DFT results

Si0.5Ge0.5(100)-(2×1), with one H on each dimer atom, after adsorbing 13.1 O per nm², removal of one surface atom as SiO(g), 1.23 nm² cell by rev-vdW-DF2//r²SCAN+rVV10 (remark: not checked against measurements; a rebuilt layer, which a real surface needn't reach; an upper bound; one random arrangement of the alloy) -> minimum removal energy over the sites sampled, any ligands coming from the surface 3.95 eV
4H-silicon carbide, complex of a carbon antisite on the silicon site and substitutional titanium on the silicon site, 4H polytype, charge -1, C1 symmetry, local vibrational mode: the 3rd highest of 5, in a phonon gap by DFT (r2SCAN) (remark: its lab check passed, but had no case like this; less sure, as it changed much in a smaller cell) -> harmonic vibrational wavenumber 693 cm⁻¹